{"compound": "Gd3Cu8Ga4", "space_group": "P63mc", "method": "PBE+U", "largest single-site spin moment (m_max) [μ_B]": 6.990}
{"compound": "intermetallic Ta4VCo5", "space_group": "P4/mmm", "method": "DFT-PBEsol", "mean atomic volume [Å³ per atom]": 13.2}
{"compound": "C10H6O6", "space_group": "C2/c", "method": "r2SCAN+D4", "computed Eg (direct) [eV]": 2.576}
{"compound": "Sc2InGa2N5 (scandium indium gallium nitride)", "space_group": "I4mm", "method": "r2SCAN+rVV10", "average electron effective mass [mₑ]": 0.31}